{"compound": "monoclinic Ca2Ni3O8", "space_group": "C2/m", "system": "(100) surface plane", "method": "band alignment (HSE06, as a correction to r2SCAN+U+rVV10)", "remark": "about 3.5 eV more on a face of like energy; a learned potential puts a cut that couldn't be used 0.40 J/m² lower", "barrier for holes from InP by HSE06 at the most stable face [eV]": -1.76}